Task: estimate the MACE-MPA-0 (machine-learned potential) result for an O-on-N substitution (O_N) (site 1 of 3) in HfZrNbN3 (#5) (1 of 15 replaced).
Answer: energy of substitution -1.56 eV

Task: estimate the SevenNet-l3i5 (machine-learned potential) result for a (101)-oriented surface of Na2Au (#140) (film thickness 11.0 Å).
Answer: surface energy per unit area 0.15 J/m²

Q: What does DFT (PBE) give for HfTaPd2Si4 (#6) (biaxially strained by -1% in the ordered crystal's own (100) plane)?
A: The N(E) within ~0.4 eV of E_F is 0.379 states/eV per atom.

Q: What does r2SCAN meta-GGA give for Ag10SbPS8 (#8)?
A: The a is 12.21 Å, the b lattice parameter is 7.663 Å and the unit-cell parameter c is 8.891 Å.